a free-standing (001) film of 2 cation layers cut from polar orthorhombic (Pca21) ZrO2, polar axis c, with 2 × (O replaced by 2 F) on each face per 27 Å² cell, faces named by its polarization as cut by r²SCAN+rVV10 (remark: not checked against measurements; the film left that phase as it relaxed, and what it became depends on the search) -> mean bond length in cation plane 1 from the P+ surface 2.099 Å, mean bond length in cation plane 2 from the P+ surface 2.099 Å